Computed values

r²SCAN+rVV10 gives the reaction Si-O + HCl → Si-Cl + H-O of one molecule with one Si-O bond in Zn$_2$SiO$_4$ (amorphous) (at one 1.65 Å bond picked for a low transition state, with the attacked Si bonded to 4 O, and the leaving O to 1 Si and 3 Zn at angles of 89°, 121° and 123° to the bond, in the product) (remark: a learned potential made the glass; other bonds change too; the molecule splits at another bond first; the attacked bond doesn't fully break) a Si···O separation of the attacked centre and the leaving atom of 1.95 Å, a distance between the attacked Si and the Cl of the molecule of 2.15 Å, a distance between the Cl of the molecule and the transferred H of 3.48 Å and an interatomic distance between the departing O and the migrating H of 0.98 Å. r²SCAN+rVV10 predicts that the reaction Si-O + CH3OH → Si-OCH3 + H-O of one molecule with one Si-O bond in Si$_2$N$_2$O (amorphous) (local environment of one bond selected as typical: 1.64 Å long, 1 O and 3 N on the attacked Si, 2 Si on the outgoing O, whose other bond lies at 114° to it, in the pre-reaction complex) (remark: a learned potential made the glass; other bonds change too) has a Si···O separation of the attacked centre and the leaving atom of 1.62 Å, a distance between the attacked Si and the O of the molecule of 3.08 Å, a distance between the O of the molecule and the transferred H of 1.00 Å and an interatomic distance between the departing O and the migrating H of 2.96 Å. r²SCAN+rVV10 gives the reaction Si-O + H2S → Si-SH + H-O of one molecule with one Si-O bond in fluorinated silica glass (SiOF) at 7 at.% F (simulated as Si$_{36}$F$_8$O$_{68}$) (at the top of the reaction barrier for one typical 1.61 Å bond, first shell of attacked Si: 4 O, of departing O: 2 Si, starting angle at O 168°) (remark: the glass is a bond-switching model) a Si···O separation of the attacked centre and the leaving atom of 1.94 Å, a distance between the attacked Si and the S of the molecule of 2.33 Å, a distance between the S of the molecule and the transferred H of 1.99 Å and an interatomic distance between the departing O and the migrating H of 1.01 Å. r²SCAN+rVV10 gives the reaction Si-O + H2 → Si-H + H-O of one molecule with one Si-O bond in borosilicate glass (BSG) with 4 B atoms per 15 Si atoms (Si$_{30}$B$_8$O$_{72}$ cell) (at one 1.62 Å bond picked for a low transition state, with the attacked Si bonded to 4 O, and the leaving O to 1 B and 1 Si at an angle of 136° to the bond, in the product) (remark: the glass is a bond-switching model) a Si···O separation of the attacked centre and the leaving atom of 3.35 Å, a Si···H separation of the attacked centre and the guest molecule's attacking atom of 1.46 Å, a distance of the transferred hydrogen from the incoming molecule's attacking hydrogen of 1.94 Å and an interatomic distance between the departing O and the migrating H of 0.97 Å. r²SCAN+rVV10 gives the reaction Si-O + HBr → Si-Br + H-O of one molecule with one Si-O bond in hydrogen-free a-SiOC containing 9 at.% carbon (Si$_{42}$C$_{10}$O$_{64}$ cell) (transition structure for one 1.66 Å bond taken as typical, between an attacked Si with 3 O and 1 C nearest neighbours and a leaving O with 2 Si at 129° to the bond) (remark: the glass is a bond-switching model; the attacked bond doesn't fully break) a Si···O separation of the attacked centre and the leaving atom of 1.88 Å, a distance between the attacked Si and the Br of the molecule of 2.64 Å, a distance between the Br of the molecule and the transferred H of 1.96 Å and an interatomic distance between the departing O and the migrating H of 1.01 Å.